{"formula": "Cs2P2S6", "sg": "Immm, orthorhombic", "case": "temp. 300 K", "xc": "r2SCAN+rVV10", "frequency below which heat is carried (50%) [cm-1]": 31, "frequency below which heat is carried (90%) [cm-1]": 78}
{"formula": "SnHgAg2Te3S", "sg": "Cm, monoclinic", "xc": "r2SCAN + spin-orbit coupling", "remark": "The undoped crystal's own electrons and holes change the coefficient by 10 μV/K or more up to 10¹⁸ per cm³ at 300 K, up to 10¹⁹ at 600 K and up to 10²⁰ at 900 K, and the second set's often at heavier doping and lower temperature too. Those values, of which some even have their sign reversed, hang on the gap, and on giving electrons and holes the same relaxation time. r2SCAN usually makes a gap too narrow. HSE06 gives these bands a gap of 0.43 eV", "undoped conductivity over relaxation time (300 K) [×10¹⁸ per Ω m s]": 0.053, "undoped conductivity over relaxation time (600 K) [×10¹⁸ per Ω m s]": 0.65, "undoped conductivity over relaxation time (900 K) [×10¹⁸ per Ω m s]": 2.2}
{"formula": "PtCs2H4", "sg": "P42/mnm, tetragonal", "case": "negative charge carriers (e⁻)", "xc": "r2SCAN + spin-orbit coupling", "Seebeck coefficient at 600 K (doping 1e+18 per cm³) [μV/K]": -763, "Seebeck coefficient at 600 K (doping 1e+19 per cm³) [μV/K]": -565, "Seebeck coefficient at 600 K (doping 1e+20 per cm³) [μV/K]": -367, "Seebeck coefficient at 600 K (doping 1e+21 per cm³) [μV/K]": -173}
{"formula": "PdCoP", "sg": "P4/nmm, tetragonal", "xc": "DFT (r2SCAN)", "vibrational free energy (50 K) [meV/atom]": 43, "vibrational free energy (100 K) [meV/atom]": 40, "vibrational free energy (200 K) [meV/atom]": 25, "vibrational free energy (298 K) [meV/atom]": 1, "vibrational free energy (600 K) [meV/atom]": -113, "vibrational free energy (1000 K) [meV/atom]": -324}
{"formula": "TaS5", "sg": "P21/m", "case": "electrons", "xc": "r2SCAN + spin-orbit coupling", "remark": "The undoped crystal's own electrons and holes change the coefficient by 10 μV/K or more up to 10²¹ per cm³ at 300 K, up to 10²¹ at 600 K and up to 10²¹ at 900 K, and the second set's often at heavier doping and lower temperature too. Those values hang on the overlap, and on giving electrons and holes the same relaxation time. r2SCAN can close a real gap. HSE06 gives these bands no gap", "highest power factor over relaxation time (300 K) [×10¹⁰ W/(m K² s)]": 0.51, "highest power factor over relaxation time (600 K) [×10¹⁰ W/(m K² s)]": 1.8, "highest power factor over relaxation time (900 K) [×10¹⁰ W/(m K² s)]": 3.3}
{"formula": "GaAlN2", "sg": "P3m1", "xc": "DFT (r2SCAN)", "compliances at 0 K (S11 + S12) [1/TPa]": 2.15, "compliances at 0 K (S13) [1/TPa]": -0.51, "compliances at 0 K (S33) [1/TPa]": 2.76}
{"formula": "YAgZrS4", "sg": "Imma", "xc": "DFT (r2SCAN)", "highest polar longitudinal frequency [cm-1]": 352}
{"formula": "kyawthuite (BiSbO4)", "sg": "C2/c", "case": "at 600 K", "xc": "DFT (r2SCAN)", "frequency below which heat is carried in 100 nm grains (50%) [cm-1]": 68, "frequency below which heat is carried in 100 nm grains (90%) [cm-1]": 424}
{"formula": "WCa3O6", "sg": "R-3, rhombohedral", "xc": "DFT (r2SCAN)", "highest polar longitudinal frequency [cm-1]": 731}
{"formula": "Ho2SrS4", "sg": "Pnma, orthorhombic", "case": "temp. 600 K", "xc": "DFT (r2SCAN)", "lattice thermal conductivity within one 100 nm grain (a) [W/(m K)]": 0.68, "lattice thermal conductivity within one 100 nm grain (b) [W/(m K)]": 1.6, "lattice thermal conductivity within one 100 nm grain (c) [W/(m K)]": 0.88}
{"formula": "GaMnSe3", "sg": "Pnma, orthorhombic", "xc": "DFT (r2SCAN)", "remark": "without LO-TO splitting", "highest zone-center phonon frequency [cm-1]": 270}
{"formula": "SnBi4Se7", "sg": "P-3m1, trigonal", "case": "temp. 300 K", "xc": "r2SCAN+rVV10", "lattice thermal conductivity [W/(m K)]": 1.3, "isotopically pure lattice thermal conductivity [W/(m K)]": 1.3, "lattice thermal conductivity in 100 nm grains [W/(m K)]": 1.0, "lattice thermal diffusivity [mm²/s]": 0.95, "isochoric heat capacity [MJ/(m³ K)]": 1.41, "heat capacity weighted anharmonic linewidth percent of frequency": 4.7}
{"formula": "YP5", "sg": "P21/m, monoclinic", "xc": "DFT (r2SCAN)", "highest phonon frequency [cm-1]": 506, "mean phonon frequency [cm-1]": 276, "Debye temperature of the mean phonon frequency [K]": 529, "widest phonon gap [cm-1]": 82, "zero point energy [meV/atom]": 51.3, "isochoric specific heat at 298 K [J/(g K)]": 0.519}
{"formula": "InMgYTe3", "sg": "Cmcm, orthorhombic", "xc": "hybrid DFT (HSE06)", "electronic permittivity": 8.65, "refractive index": 2.94, "birefringence": 0.096, "reflectance below the gap": 0.243, "electronic polarisability [Å³ per formula unit]": 33.2}
{"formula": "AgInO5Se", "sg": "C2/c, monoclinic", "xc": "r2SCAN + spin-orbit coupling", "remark": "The undoped crystal's own electrons and holes change the coefficient by 10 μV/K or more up to 10¹⁹ per cm³ at 900 K, and the second set's often at heavier doping and lower temperature too. Those values, of which some even have their sign reversed, hang on the gap, and on giving electrons and holes the same relaxation time. r2SCAN usually makes a gap too narrow. HSE06 gives these bands a gap of 2.26 eV", "undoped Seebeck coefficient (best conducting, 600 K) [μV/K]": -808, "undoped Seebeck coefficient (best conducting, 900 K) [μV/K]": -566, "undoped Seebeck coefficient (second, 600 K) [μV/K]": -826, "undoped Seebeck coefficient (second, 900 K) [μV/K]": -571, "undoped Seebeck coefficient (third, 600 K) [μV/K]": -845, "undoped Seebeck coefficient (third, 900 K) [μV/K]": -584}
{"formula": "TcO3F", "sg": "P21/c, monoclinic", "xc": "r2SCAN+rVV10", "energy above hull [meV/atom]": 0.0, "cohesive energy [eV/atom]": 4.83, "density [g/cm³]": 4.21}
{"formula": "BiMg3Sb", "sg": "P3m1, trigonal", "case": "temp. 300 K", "xc": "r2SCAN+rVV10", "lattice thermal conductivity within one 100 nm grain (a) [W/(m K)]": 1.1, "lattice thermal conductivity within one 100 nm grain (b) [W/(m K)]": 1.1, "lattice thermal conductivity within one 100 nm grain (c) [W/(m K)]": 0.86}
{"formula": "RhSeF", "sg": "C2/m, monoclinic", "case": "temp. 300 K", "xc": "r2SCAN+rVV10", "lattice thermal conductivity (a) [W/(m K)]": 6.6, "lattice thermal conductivity (b) [W/(m K)]": 30, "lattice thermal conductivity (c) [W/(m K)]": 17}
{"formula": "ordered Hf0.25Ti0.75O2", "sg": "P-1, triclinic", "case": "negative charge carriers (e⁻)", "xc": "r2SCAN + spin-orbit coupling", "remark": "The electrons are so heavy that they may hop rather than move in bands, which the calculation assumes", "Seebeck coefficient at 600 K (doping 1e+18 per cm³) [μV/K]": -831, "Seebeck coefficient at 600 K (doping 1e+19 per cm³) [μV/K]": -633, "Seebeck coefficient at 600 K (doping 1e+20 per cm³) [μV/K]": -434, "Seebeck coefficient at 600 K (doping 1e+21 per cm³) [μV/K]": -237}
{"formula": "SnNiCu2O4", "sg": "P2/m, monoclinic", "case": "temp. 600 K", "xc": "r2SCAN+U", "median speed (heat carriers along the best direction) [km/s]": 3.4, "median lifetime (heat carriers along the best direction) [ps]": 25}
{"formula": "CoRbCl3", "sg": "P63/mmc, hexagonal", "xc": "r2SCAN+U+rVV10", "nearest neighbours (Co–Cl) [Å]": 2.45, "nearest neighbours (Rb–Cl) [Å]": 3.48}
{"formula": "InAl7N8", "sg": "Cm", "xc": "DFT (r2SCAN)", "remark": "signs depend on the cell's orientation", "piezoelectric stress coefficient (e31) [C/m²]": 0.00, "piezoelectric stress coefficient (e32) [C/m²]": 0.15, "piezoelectric stress coefficient (e33) [C/m²]": -0.12, "piezoelectric stress coefficient (e35) [C/m²]": -0.33}
{"formula": "Sc2MgTe4", "sg": "Fd-3m, cubic", "case": "temp. 600 K", "xc": "r2SCAN+rVV10", "frequency below which heat is carried in 100 nm grains (50%) [cm-1]": 36, "frequency below which heat is carried in 100 nm grains (90%) [cm-1]": 94}
{"formula": "AgScCr2O8", "sg": "I-4m2", "xc": "DFT (r2SCAN)", "largest longitudinal e [C/m²]": 0.10, "largest longitudinal d [pC/N]": 4.3, "largest shear d [pC/N]": 14.7, "size of hydrostatic d [pC/N]": 0.0, "largest longitudinal g [mV m/N]": 25.7, "largest thickness coupling k2 [%]": 0.0}